Simulation summary

compound  symmetry  case  theory  QTAIM atomic charge of As in the ground state [e]  change in As Bader charge relative to the perfect crystal [e]
zinc-blende GaAs  F-43m  N on As's site, charge 0, atom: As with 4 Ga at 2.45 to 2.50 Å, 3.9 Å from the defect  DFT-r2SCAN  -0.67  0.00